Task: estimate the LAK ΔSCF on r²SCAN geometries result for a Ga atom (with a share of the trapped electrons; neighbours O at 1.93, 1.94 and 2.05 Å; nearest metal Zn at 2.70 Å; 1.95 Å from the defect) at an O vacancy holding one H (charge -1; as H on metal; the missing O was bonded to 1 In, 2 Ga and 1 Zn; nearest metals Ga at 2.0 Å, Zn at 2.0 Å, Ga at 2.2 Å, In at 2.4 Å and Zn at 3.3 Å) in amorphous InGaZnO4 (remark: not checked against measurements; a learned potential made the glass; it may ionize in a larger cell; metals trap two of the electrons, and in HSE06 such forms are almost never as stable as charge +1; without the cell's charged background, about 0.2 eV higher per unit of positive charge).
Answer: Ga 2p XPS binding energy shift vs. the mean over Ga atoms in the defect-free film -0.62 eV